rev-vdW-DF2//r²SCAN+rVV10 run on (100) surface of LiF, ligand transfer F* + AlCl3 → Cl* + AlFCl2, which hands Cl to a top Li atom (originally bonded to 5 F), 1.18 nm² cell (remark: r2SCAN+rVV10 missed its lab check on barriers; a higher saddle may lie on the way; a lower path may exist) finished: barrier height measured from the adsorbed state = 0.92 eV, ΔE_TS (relative to the separated reactants) = -0.68 eV, transition-state energy relative to the adsorbed products = 0.70 eV, overall barrier height with desorption, max(E_j − E_i) for state j after state i = 1.72 eV
HSE06-D3(BJ)//r²SCAN+rVV10 run on α-cristobalite SiO₂(101) with a single-silanol density of 4.9 nm⁻², reaction Mg-O-H* + GaMe3 → Mg-O-GaMe2* + CH4 (next cycle's ligand exchange; following O-H* + MgCp2 → O-Mg(C5H5)* + CpH and then O-Mg(C5H5)* + H2O → O-Mg(OH)* + CpH; the grafted Mg is bonded to two O and one OH of the surface), 1.63 nm² cell (remark: r2SCAN+rVV10 missed its lab check on barriers; a higher saddle may lie on the way; the starting surface has a lower form) finished: intrinsic activation energy (adsorbed state to transition state) = 1.36 eV, ΔE_TS (vs. separated reactants) = 0.08 eV, reverse energy barrier from the product state before desorption = 1.38 eV
RPBE//r²SCAN+rVV10 run on otherwise clean Ge(001)-2×1, reaction PHC(CH3)3* → PC(CH3)3* + H* (decomposition of an adsorbed fragment; the group's H moves to a surface Ge atom that is bonded to its site, and its P atom bonds to a surface Ge atom that is bonded to its site) at neighbouring atoms of two dimers in one row (Ge-PHC(CH3)3 and Ge-H), 2.56 nm² cell (remark: r2SCAN+rVV10 missed its lab check on barriers) finished: forward activation energy = 0.96 eV, E_a,rev = 0.60 eV
HSE06-D3(BJ)//r²SCAN+rVV10 with a ωB97M-V cluster correction run on Si₀.₅Ge₀.₅(100)(2×1) with two H per dimer (one on each atom), etch step (*Ge)2(*GeH)SiF + HF(g) + H2O(g) → (*Ge)(*GeH)SiF2 + *GeH + H2O(g) (HF breaking the Si-Ge back bond, with H2O as the proton's relay), at the Si that starts bonded to F at 1.61, Ge at 2.38, Ge at 2.39 and Ge at 2.45 Å, whose 2.39 Å bond breaks, 1.22 nm² cell (remark: r2SCAN+rVV10 missed its lab check on barriers; a higher saddle may lie on the way; one random arrangement of the alloy; the saddle covers only a later part of the step) finished: barrier height ΔE‡ above the adsorbed pre-reaction complex = 1.14 eV, ΔE_TS vs. isolated reactants = 0.33 eV
r²SCAN+rVV10 run on In₂O₃ (bixbyite), (111) surface, no adsorbates, ligand transfer O* + COF2 → O-COF* + F*, which hands F to a top In atom (originally bonded to 5 O), 1.78 nm² cell (remark: not checked against measurements; a barrierless path may exist; a higher saddle may lie on the way; the saddle covers only a later part of the step) finished: barrier height measured from the adsorbed state = 0.05 eV, ΔE_TS (relative to the separated reactants) = -1.47 eV
RPBE//r²SCAN+rVV10 run on Si(100)-(2×1), with one H on each dimer atom, reaction Si-H* + Mg(EtCp)2 → Si-Mg(EtCp)* + EtCpH (ligand exchange on a hydrogen-ended surface), 1.18 nm² cell (remark: not checked against measurements) finished: intrinsic activation energy (adsorbed state to transition state) = 1.60 eV, ΔE_TS (vs. separated reactants) = 2.09 eV, reverse energy barrier from the product state before desorption = 0.90 eV, overall kinetic barrier (largest E_later − E_earlier over all pairs of states, counting desorption) = 2.09 eV
RPBE//r²SCAN+rVV10 run on GaN(0001), with three Cl for every four top Ga atoms, ligand transfer Cl* + Hacac → acac* + HCl, which hands acac to a top Ga atom (originally bonded to 3 N and 2 Cl), 1.05 nm² cell (remark: r2SCAN+rVV10 missed its lab check on barriers; a higher saddle may lie on the way; other bonds change too; the polar slab has an unscreened field) finished: barrier height measured from the adsorbed state = 2.67 eV, ΔE_TS (relative to the separated reactants) = 2.89 eV, transition-state energy relative to the adsorbed products = 0.29 eV
HSE06-D3(BJ)//r²SCAN+rVV10 run on bare GaP(001)(2×4) mixed-dimer surface, reaction Ga(C2H5)3(g) → Ga(C2H5)2* + C2H5* (dissociative adsorption; Ga(C2H5)2 goes to the P atom and C2H5 to the Ga atom) at the two atoms of one dimer (bare Ga and bare P), 2.36 nm² cell (remark: r2SCAN+rVV10 missed its lab check on barriers) finished: ΔE‡ (from the adsorbed state) = 0.45 eV, energy of the transition state above the separated reactants = -0.83 eV, E_a,rev = 0.92 eV, maximum uphill energy along the reaction pathway, from any state to any later one = 0.45 eV
rev-vdW-DF2//r²SCAN+rVV10 run on β-Si₃N₄(0001) with a mixed termination of 6.0 NH₂ nm⁻² and 6.0 NH nm⁻², etch step (*N)2(*NH)Si(OCH3) + HF(g) → (*N)2(*NH)SiF + CH3OH(g) (HF replacing OCH3), 1.50 nm² cell (remark: r2SCAN+rVV10 missed its lab check on barriers) finished: barrier height ΔE‡ above the adsorbed pre-reaction complex = 1.93 eV
RPBE//r²SCAN+rVV10 run on amorphous Si2N2O with 1.7 NH2, 3.4 OH and 3.4 NH per nm², etch step (*NH)2(*O)SiF + HF(g) → (*NH)2SiF2 + *OH (HF breaking the Si-O back bond, with a neighbouring group of the surface as the proton's relay), at the Si that starts bonded to F at 1.59, O at 1.64, N at 1.69 and N at 1.71 Å, whose 1.64 Å bond breaks, 1.18 nm² cell (remark: r2SCAN+rVV10 missed its lab check on barriers; its edge-sharing tetrahedra may be unusually reactive; one patch of a glass that a learned potential made; one site of one small amorphous model; the surface is metastable, as it has a lower form) finished: barrier height ΔE‡ above the adsorbed pre-reaction complex = 1.78 eV, ΔE_TS vs. isolated reactants = 1.21 eV, E_a,rev = 1.60 eV, largest energy rise from any state to a later one on the reaction profile (overall barrier) = 1.78 eV
r²SCAN+rVV10 run on amorphous SrTiO3, reaction Ti-O + H2 → Ti-H + H-O of one molecule with one Ti-O bond, at one 1.99 Å bond picked as typical, with the attacked Ti bonded to 5 O, and the leaving O to 2 Ti and 2 Sr at angles of 86°, 97° and 101° to the bond (remark: barely checked against measurements; a learned potential made the glass; other bonds change too; probably about 0.2 eV too low, to judge by coupled cluster on molecules; the search is unsure in glasses with a metal; reducing the cations instead may be far more favourable; includes the molecule's move from another atom, where it may react more easily) finished: reaction barrier measured from the molecule's most stable state beside the bond = 1.26 eV
RPBE//r²SCAN+rVV10 run on AlN(10-10) with NH₂ and H coadsorbed on all surface Al and N sites, respectively (one per site), reaction N-H* + AlH3(NMe3) → N-AlH2(NMe3)* + H2 (first ligand exchange), 0.93 nm² cell (remark: r2SCAN+rVV10 missed its lab check on barriers; a higher saddle may lie on the way; a lower path may exist) finished: intrinsic activation energy (adsorbed state to transition state) = 1.20 eV, ΔE_TS (vs. separated reactants) = 1.11 eV
rev-vdW-DF2//r²SCAN+rVV10 run on otherwise bare GaAs(110), reaction H* + H* → H2(g) (recombinative desorption) at two bonded surface atoms (In-H and As-H), 1.35 nm² cell (remark: r2SCAN+rVV10 missed its lab check on barriers; a higher saddle may lie on the way) finished: forward activation energy = 1.33 eV, energy barrier of the reverse surface reaction, from adsorbed products = 1.55 eV
rev-vdW-DF2//r²SCAN+rVV10 run on α-AlF₃(01-12), five-coordinated site, ligand transfer F* + NbCl5 → Cl* + NbFCl4, which hands Cl to a top Al atom (originally bonded to 5 F), 1.92 nm² cell (remark: r2SCAN+rVV10 missed its lab check on barriers; no saddle was found; the ligand ends on another atom) finished: barrier height measured from the adsorbed state = 1.54 eV
ωB97M-V//r²SCAN+rVV10 run on hydroxyl-terminated hexagonal La₂O₃(0001) with a surface OH density of 10.0 nm⁻², reaction O-H* + Zr(NEtMe)4 → O-Zr(NEtMe)3* + HNEtMe (first ligand exchange), 1.20 nm² cell (remark: r2SCAN+rVV10 missed its lab check on barriers; crowded by its periodic images) finished: ΔE‡ (from the adsorbed state) = 0.34 eV, energy of the transition state above the separated reactants = -1.73 eV, energy barrier of the reverse surface reaction, from adsorbed products = 0.52 eV
RPBE//r²SCAN+rVV10 run on amorphous InGaZnO₄ with a surface OH density of 6.9 nm⁻², reaction O-H* + W(NtBu)2(NMe2)2 → O-W(NtBu)2(NMe2)* + HNMe2 (first ligand exchange), 1.16 nm² cell (remark: r2SCAN+rVV10 missed its lab check on barriers; crowded by its periodic images; one patch of a glass that a learned potential made) finished: intrinsic activation energy (adsorbed state to transition state) = -0.68 eV, ΔE_TS (vs. separated reactants) = 1.02 eV, reverse energy barrier from the product state before desorption = 0.71 eV
ωB97M-V//r²SCAN+rVV10 run on otherwise bare GaSb(110), reaction H2(g) + CH3* → H* + CH4(g) (exchange with a surface group; the molecule's H atom bonds to the surface group's C atom, and the rest of the molecule stays on the surface) at a surface Ga atom, a neighbouring Sb bears H, 1.58 nm² cell (remark: not checked against measurements) finished: ΔE‡ (from the adsorbed state) = 1.83 eV, energy of the transition state above the separated reactants = 1.71 eV, energy barrier of the reverse surface reaction, from adsorbed products = 1.98 eV, overall kinetic barrier for reaction and desorption (largest cumulative climb between any state and a later one) = 1.83 eV
RPBE//r²SCAN+rVV10 run on bare Ni(111), etch step NF3(g) → 2 F (each on 3 Ni) + NF (on 3 Ni) (NF3 breaking its N-F bond), 0.83 nm² cell (remark: not checked against measurements) finished: barrier height measured from the adsorbed state = 0.08 eV, ΔE_TS (relative to the separated reactants) = 0.50 eV, reverse reaction barrier = 4.33 eV, effective activation energy E_a,eff (largest uphill climb from any state to a later one) = 0.50 eV
ωB97M-V//r²SCAN+rVV10 run on otherwise clean InP(110), reaction AsH3(g) + Cl* → AsH2* + HCl(g) (exchange with a surface group; the molecule's H atom bonds to the surface group's Cl atom, and the rest of the molecule stays on the surface) at a surface In atom, a neighbouring P bears H, 1.47 nm² cell (remark: not checked against measurements; the barrier may be largely the molecule's release from another site; the saddle may be that of another motion) finished: ΔE‡ (from the adsorbed state) = 1.28 eV, energy of the transition state above the separated reactants = 0.39 eV, energy barrier of the reverse surface reaction, from adsorbed products = 0.02 eV, overall kinetic barrier for reaction and desorption (largest cumulative climb between any state and a later one) = 1.71 eV
ωB97M-V//r²SCAN+rVV10 run on β2 phase of the otherwise clean GaAs(001)-(2×4) surface, reaction SH* → S* + H* (decomposition of an adsorbed fragment; the group's H moves to a surface As atom that is three or more bonds from its site, and its S atom bonds to a surface Ga atom that is two bonds from its site) at a threefold atom at the trench's edge and the dimer atom that it bears (Ga-SH and As-H), 2.55 nm² cell (remark: r2SCAN+rVV10 missed its lab check on barriers) finished: forward activation energy = 1.23 eV, E_a,rev = 0.45 eV
rev-vdW-DF2 on r²SCAN+rVV10 geometries run on borophosphosilicate glass with three B and two P to 14 Si (modelled as Si28B6P4O75), reaction B-O + CH3OH → B-OCH3 + H-O of one molecule with one B-O bond, at one 1.36 Å bond picked as typical, with the attacked B bonded to 3 O, and the leaving O to 1 B and 1 Si at an angle of 139° to the bond (remark: barely checked against measurements; the glass is a bond-switching model; other bonds change too; probably about 0.2 eV too low, to judge by coupled cluster on molecules; includes the molecule's move from another atom, where it may react more easily) finished: reaction barrier measured from the molecule's most stable state beside the bond = 1.65 eV
rev-vdW-DF2//r²SCAN+rVV10 run on hydroxylated α-Al2O3(0001), with 15.3 bridging OH per nm², reaction O-H* + SiH3Cl → O-SiH3* + HCl (first ligand exchange), 1.37 nm² cell (remark: r2SCAN+rVV10 missed its lab check on barriers) finished: intrinsic activation energy (adsorbed state to transition state) = 0.68 eV, ΔE_TS (vs. separated reactants) = 0.26 eV, overall kinetic barrier (largest E_later − E_earlier over all pairs of states, counting desorption) = 0.68 eV
r²SCAN+rVV10 run on otherwise bare AlAs(110), reaction Ga(C2H5)2* → GaC2H5* + H* + C2H4(g) (β-hydride elimination; the group's β H atom goes to a surface Al atom that is three or more bonds from its site) at two bonded surface atoms (Al-H and As-Ga(C2H5)2), 1.36 nm² cell (remark: not checked against measurements) finished: forward activation energy = 1.25 eV, energy barrier of the reverse surface reaction, from adsorbed products = 0.54 eV, overall kinetic barrier for reaction and desorption (largest cumulative climb between any state and a later one) = 1.36 eV
HSE06-D3(BJ)//r²SCAN+rVV10 run on (110) surface of ZnF₂, ligand transfer F* + AlCl(CH3)2 → CH3* + AlFCl(CH3), which hands CH3 to a top Zn atom (originally bonded to 5 F; already with 1 CH3 in place of as many F), 1.65 nm² cell (remark: r2SCAN+rVV10 missed its lab check on barriers; a higher saddle may lie on the way; a lower path may exist; the barrier may be largely the molecule's release from another site) finished: barrier height measured from the adsorbed state = 1.55 eV, ΔE_TS (relative to the separated reactants) = -0.60 eV, transition-state energy relative to the adsorbed products = 0.58 eV
ωB97M-V//r²SCAN+rVV10 run on fluorinated anatase TiO2(001), with 4.7 terminal F per nm², etch step *TiF + HCl(g) → *TiF-Cl + H (on 1 O) (HCl splitting its H-Cl bond), 1.28 nm² cell (remark: not checked against measurements; a higher saddle may lie on the way; the saddle covers only a later part of the step) finished: barrier height measured from the adsorbed state = 0.42 eV, ΔE_TS (relative to the separated reactants) = 0.06 eV, effective activation energy E_a,eff (largest uphill climb from any state to a later one) = 0.42 eV
HSE06-D3(BJ)//r²SCAN+rVV10 run on adsorbate-free m-WO₃(001), etch step CF4(g) → CF3 (on 1 O) + F (on 1 W) (CF4 breaking its C-F bond), 1.08 nm² cell (remark: not checked against measurements; a lower path may exist) finished: barrier height measured from the adsorbed state = 3.05 eV, ΔE_TS (relative to the separated reactants) = 2.80 eV, barrier for the reverse step, starting from an intermediate = 2.82 eV, effective activation energy E_a,eff (largest uphill climb from any state to a later one) = 3.05 eV
ωB97M-V//r²SCAN+rVV10 with a CCSD(T) cluster correction run on Ge(001)-(2×1)-H surface, reaction BH3(g) + H* → BH2* + H2(g) (exchange with a surface group; the two bonds swap partners) at a surface Sn atom next to Ge, 2.56 nm² cell (remark: not checked against measurements; no saddle was found) finished: ΔE‡ (from the adsorbed state) = 0.78 eV
ωB97M-V//r²SCAN+rVV10 run on LaF3(0001), ligand transfer F* + TiCl4 → Cl* + TiFCl3, which hands Cl to a top La atom (originally bonded to 9 F; already with 1 Cl in place of as many F), 1.33 nm² cell (remark: r2SCAN+rVV10 missed its lab check on barriers; a lower path may exist; other bonds change too) finished: barrier height measured from the adsorbed state = 0.38 eV, ΔE_TS (relative to the separated reactants) = -0.92 eV, transition-state energy relative to the adsorbed products = 0.78 eV, overall barrier height with desorption, max(E_j − E_i) for state j after state i = 1.29 eV
PBE0-D3(BJ) on r²SCAN+rVV10 geometries run on Nb₂O₅ glass, reaction Nb-O + H2 → Nb-H + H-O of one molecule with one Nb-O bond, at one 3.99 Å bond picked for a low transition state, with the attacked Nb bonded to 6 O, and the leaving O to 2 Nb at angles of 55° and 167° to the bond (remark: barely checked against measurements; a learned potential made the glass; other bonds change too; probably about 0.2 eV too low, to judge by coupled cluster on molecules; the search is unsure in glasses with a metal; reducing the cations instead may be far more favourable; the attacked bond doesn't fully break) finished: reaction barrier measured from the molecule's most stable state beside the bond = 0.74 eV
PBE0-D3(BJ) on r²SCAN+rVV10 geometries run on amorphous SiO₂ network averaging 1/6 OH group per Si atom (model stoichiometry Si₃₆O₇₅H₆), reaction Si-OH + CH3OH → Si-OCH3 + H2O of one molecule with one Si-OH bond, mean over 3 typical bonds (remark: barely checked against measurements; the glass is a bond-switching model; probably about 0.2 eV too low, to judge by coupled cluster on molecules; at some sites a higher saddle may lie on the way; at some sites it includes the molecule's move from another atom, where it may react more easily) finished: reaction barrier measured from the molecule's most stable state beside the bond = 1.50 eV
r²SCAN+rVV10 run on m-HfO₂(-111) surface with mixed hydroxylation, 2.3 bridging and 2.3 terminal OH per nm², reaction O-H* + O-Zr(C5H5)(NMe2)2* → (O)2Zr(C5H5)(NMe2)* + HNMe2 (later ligand exchange; following O-H* + ZrCp(NMe2)3 → O-Zr(C5H5)(NMe2)2* + HNMe2; the grafted Zr is bonded to two O of the surface), 1.31 nm² cell (remark: this method missed its lab check on barriers; a higher saddle may lie on the way) finished: forward activation energy = 1.22 eV, energy barrier of the reverse surface reaction, from adsorbed products = 0.40 eV, overall kinetic barrier for reaction and desorption (largest cumulative climb between any state and a later one) = 1.45 eV
rev-vdW-DF2//r²SCAN+rVV10 run on clean (110)-oriented InAs surface, reaction AsH2C(CH3)3(g) → AsHC(CH3)3* + H* (dissociative adsorption; AsHC(CH3)3 goes to the In atom and H to the As atom) at two bonded surface atoms (bare In and bare As), 1.57 nm² cell (remark: r2SCAN+rVV10 missed its lab check on barriers) finished: ΔE‡ (from the adsorbed state) = 1.17 eV, energy of the transition state above the separated reactants = 0.41 eV, E_a,rev = 1.07 eV